DFT results

Q: What does r²SCAN+rVV10 give for ordered Cd₀.₂₅Zn₀.₇₅Se (space group P6₃mc, no. 186)?
A: The atomic volume is 23.8 Å³ per atom.

Task: estimate the DFT (r2SCAN) result for OII-hafnium oxide.
Answer: crystal density 11.76 g cm⁻³, energy above the convex hull of competing phases 116 meV/atom and cohesive energy (E_coh) 7.70 eV atom⁻¹
Experiment gives HfO2 (monoclinic, P21/c) a cohesive energy of 7.81 eV per atom (atomization enthalpy at 298 K, thermochemical cycle). Experiment gives HfO2 (tetragonal, P42/nmc) a density of 10010 kg/m³.

Q: What does DFT (r2SCAN) give for a Ca₂Au₅Zn₅(111) slab (space group Pmmm, no. 47)?
A: The E_surf is 1.04 J m-2.

Task: estimate the DFT (r2SCAN) result for ZnGeTeO₆ (space group P312, no. 149).
Answer: ΔEf -1.43 eV atom⁻¹